Relaxed structures from a DFT study of the aqueous cleavage of the Si-N bond of Si(NH2)3-NH2 (a cluster model of silicon nitride) by F⁻; 3 further explicit waters

They can include metastable forms and fragments. Learned potentials proposed many of the starting structures.

An intermediate (1 F, 14 H, 4 N, 3 O and 1 Si atoms, charge -1, singlet), relaxed in B3LYP-D4 in a continuum of water:
23
pbc="F F F"
N -0.045 -1.298 -0.095
Si -0.757 -0.061 1.31
N -2.021 0.418 0.175
N 0.771 0.759 1.288
N -1.044 -1.442 2.334
F -1.372 1.024 2.511
O 3.158 0.16 -0.997
O 0.96 0.102 -2.335
O -0.809 2.011 -1.85
H 0.767 -1.819 0.248
H -0.734 -2.001 -0.374
H -2.823 0.88 0.601
H -2.37 -0.289 -0.471
H 1.469 0.639 0.558
H 0.863 1.661 1.746
H -0.561 -2.325 2.192
H -1.214 -1.284 3.324
H 3.592 0.999 -1.206
H 2.312 0.144 -1.577
H 0.27 -0.806 -0.969
H 0.995 -0.346 -3.192
H -0.129 1.321 -2.119
H -1.278 1.555 -1.104
